First-principles data

- HfPtS4 (P2/m), uniaxial strain ∥ [001]: -1.6%: PBE+D3(BJ) directionally averaged hole effective mass (harmonic mean) 0.537 m_0, strain energy E_s 1.565 meV per atom, uniaxial stress (tension positive) -1.480 GPa
- Zr3Cl4F2, freestanding sheet, in-plane uniaxial ε = +1.5%, ⊥ shortest lattice translation: PW91 directionally averaged hole effective mass (harmonic mean) 0.525 m_0
- ScAlO3 (C2/c), at 8 GPa: TPSS directionally averaged hole effective mass (harmonic mean) 0.911 m_0
- Sr3VMnO8 (R3m), +2% biaxial strain in the (0001) plane: PBEsol directionally averaged hole effective mass (harmonic mean) 3.499 m_0, largest atomic spin magnetic moment 1.583 μ_B, strain energy E_s 3.951 meV per atom, average in-plane stress (σ_xx + σ_yy)/2 (tensile > 0) 2.471 GPa
- InGa3Se3S (P3m1): LDA+SOC directionally averaged hole effective mass (harmonic mean) 0.211 m_0
- Pb3HfZr2O9 (P3m1): PBEsol directionally averaged hole effective mass (harmonic mean) 0.847 m_0
- ScBiFe2O6 (R3): rSCAN directionally averaged hole effective mass (harmonic mean) 1.485 m_0, largest atomic spin magnetic moment 3.949 μ_B
- Lu3CuS3Te2 (P-62m): PBE directionally averaged hole effective mass (harmonic mean) 0.664 m_0
- SrPbHfTiO6 (Pmmm), -1.5% equibiaxial strain in (001): LDA directionally averaged hole effective mass (harmonic mean) 0.488 m_0
- Zr3N2O3 (Cmcm), +2.4% biaxial strain in (001), no Poisson relaxation: PBE directionally averaged hole effective mass (harmonic mean) 0.992 m_0, strain energy E_s 19.79 meV per atom, average in-plane stress (σ_xx + σ_yy)/2 (tensile > 0) 8.827 GPa
- Pb2SnZrO6 (P4/mmm): PBE (remark: doubtful) directionally averaged hole effective mass (harmonic mean) 0.480 m_0
- Ba2ZrSnO6 (Fm-3m), under +2.4% shear between [001] and [110]: r2SCAN (remark: doubtful) directionally averaged hole effective mass (harmonic mean) 1.230 m_0
- PbGeO2 (Cm), at 4 gigapascals: LDA directionally averaged hole effective mass (harmonic mean) 2.292 m_0
- W2Mo2SSe7 (P3m1), -0.8% equibiaxial strain in (0001): optB88-vdW directionally averaged hole effective mass (harmonic mean) 1.136 m_0
- Rb6BiAs (P4/mmm), at 4.5 gigapascals: r²SCAN+D4+SOC directionally averaged hole effective mass (harmonic mean) 0.542 m_0
- ordered Hf0.25Zr0.75O2 (I-42m): r2SCAN (remark: doubtful) directionally averaged hole effective mass (harmonic mean) 1.538 m_0